Computed values

Calculations on the reaction O-H* + Ru(PhEt)(Et-chd) → O-Ru(PhEt)(Et-chd·H)* (Ru(PhEt)(Et-chd) = (1-ethyl-1,4-cyclohexadiene)(ethylbenzene)ruthenium) at a full inhibitor layer of bis(dimethylamino)dimethylsilane (bound by SiMe2(NMe2)2 + H* → SiC4H12N* + C2H7N; 2.1 per nm²) on non-crystalline SiO2 with 4.1 surface OH groups per square nanometer (at a gas pressure of 10 Pa, in a 1.45 nm² simulation cell) with transition-state theory on rev-vdW-DF2//r2SCAN+rVV10 (remark: not checked against measurements; a structure isn't fully relaxed; from a constrained structure, not a true saddle; includes a rearrangement of the surface; one patch of a glass that a learned potential made; the slab has a lower form; with estimated vibrations) yield a log10 of the rate constant of the reaction from the adsorbed state in s⁻¹ (250 °C) of -26.9. Calculations on the reaction MoCp2H2 → C10H11Mo* + H* (by C-H scission; MoCp2H2 = bis(cyclopentadienyl)dihydridomolybdenum) at a full inhibitor layer of acetic acid (bound by AcOH → C2H3O2* + ½ H2; 7.4 per nm²) on bare W(110) (1.48 nm² cell, gas at 10 Pa) with transition-state theory on rev-vdW-DF2//r2SCAN+rVV10 (remark: not checked against measurements; from a constrained structure, not a true saddle; with estimated vibrations) yield a log10 of the rate constant of the reaction from the adsorbed state in s⁻¹ (250 °C) of -64.3. With transition-state theory on rev-vdW-DF2//r2SCAN+rVV10, we obtain for the reaction [C5H5N]* + Mo(CO)6 → [C5H5N]Mo(CO)5* + CO at a full inhibitor layer of pyridine (bound by pyridine → pyridine*; 0.9 per nm²) on amorphous Al2O3 with 7.2 OH per nm² (1.11 nm² cell, gas at 10 Pa) (remark: not checked against measurements; from a constrained structure, not a true saddle; one patch of a glass that a learned potential made; the slab has a lower form; with estimated vibrations) a log10 of the rate constant of the reaction from the adsorbed state in s⁻¹ (250 °C) of -10.1. Calculations on the reaction O-[C8H11O2Si]* + Hf(NMe2)4 → O-Hf(NMe2)3* + [C8H11O2Si]NMe2* (Hf(NMe2)4 = tetrakis(dimethylamido)hafnium) at a full inhibitor layer of trimethoxy(phenyl)silane (bound by SiPh(OMe)3 + H* → SiC8H11O2* + CH4O; 2.5 per nm²) on non-crystalline HfO2 with 6.7 surface OH groups per square nanometer (at a gas pressure of 10 Pa, in a 1.19 nm² simulation cell) with transition-state theory on rev-vdW-DF2//r2SCAN+rVV10 (remark: not checked against measurements; from a constrained structure, not a true saddle; one patch of a glass that a learned potential made; with estimated vibrations) yield a log10 of the rate constant of the reaction from the adsorbed state in s⁻¹ (250 °C) of -37.7. Calculations on the reaction Mo(MeCp)(CO)2(NO) → Mo(MeCp)(CO)(NO)* + CO (Mo(MeCp)(CO)2(NO) = dicarbonyl(methylcyclopentadienyl)(nitrosyl)molybdenum) on hydroxylated monoclinic ZrO2(-111) facet bearing 4.5 bridging OH groups per square nanometer (at a gas pressure of 10 Pa, in a 1.33 nm² simulation cell) with transition-state theory on optB88-vdW//r2SCAN+rVV10 (remark: r2SCAN+rVV10 missed its lab check on sticking probabilities; a lower path may exist) yield a log10 of the rate constant of the reaction from the adsorbed state in s⁻¹ (250 °C) of 4.0. With transition-state theory on ωB97M-V//r2SCAN+rVV10, we obtain for the reaction aniline → NHPh* + H* (by N-H scission, opening one of the surface's Si-N bonds) on β-Si3N4(0001) terminated with 6.0 Cl/nm² and 6.0 NH/nm² (at a gas pressure of 10 Pa, in a 1.50 nm² simulation cell) (remark: r2SCAN+rVV10 missed its lab check on sticking probabilities; a higher saddle may lie on the way; with estimated vibrations) a log10 of the rate constant of the reaction from the adsorbed state in s⁻¹ (250 °C) of -16.1. With transition-state theory on optB88-vdW//r2SCAN+rVV10, we obtain for the reaction RuCpEt(CO)2 → Ru(C5H5)Et(CO)* + CO* (RuCpEt(CO)2 = dicarbonyl(cyclopentadienyl)(ethyl)ruthenium) at a full inhibitor layer of bis(dimethylamino)dimethylsilane (bound by SiMe2(NMe2)2 → SiC6H17N2* + ½ H2; 1.9 per nm²) on pristine Ru(0001) (at a gas pressure of 10 Pa, in a 1.57 nm² simulation cell) (remark: not checked against measurements; an unconfirmed saddle; the inhibitors move aside, over an unknown barrier; with estimated vibrations) a log10 of the rate constant of the reaction from the adsorbed state in s⁻¹ (250 °C) of -2.3. With transition-state theory on ωB97M-V//r2SCAN+rVV10, we obtain for the reaction MoO2Br2 → MoO2Br* + Br* on non-crystalline TiO2 with 4.1 surface OH groups per square nanometer (at a gas pressure of 10 Pa, in a 1.46 nm² simulation cell) (remark: r2SCAN+rVV10 missed its lab check on sticking probabilities; one patch of a glass that a learned potential made; the saddle may be that of another motion; with estimated vibrations) a log10 of the rate constant of the reaction from the adsorbed state in s⁻¹ (250 °C) of 10.5. Calculations on the reaction butanal → C4H8O(H)* (in which the surface's Si-H bond parts, with what it took from the surface in brackets) on Si(100)-(2×1), with one H on each dimer atom (1.18 nm² cell, gas at 10 Pa) with transition-state theory on HSE06-D3(BJ)//r2SCAN+rVV10 (remark: r2SCAN+rVV10 missed its lab check on sticking probabilities; with estimated vibrations) yield a log10 of the rate constant of the reaction from the adsorbed state in s⁻¹ (250 °C) of -0.4. With transition-state theory on optB88-vdW//r2SCAN+rVV10, we obtain for the reaction Ta(NMe2)5 → Ta(NMe2)4* + NMe2* (Ta(NMe2)5 = pentakis(dimethylamido)tantalum) at a full inhibitor layer of acetylacetone (enol) (bound by Hacac → C5H7O2* + ½ H2; 2.7 per nm²), less one molecule per cell, on pristine Cu(111) (at a gas pressure of 10 Pa, in a 1.48 nm² simulation cell) (remark: not checked against measurements; an unconfirmed saddle; the inhibitors move aside, over an unknown barrier; with estimated vibrations) a log10 of the rate constant of the reaction from the adsorbed state in s⁻¹ (250 °C) of -2.0.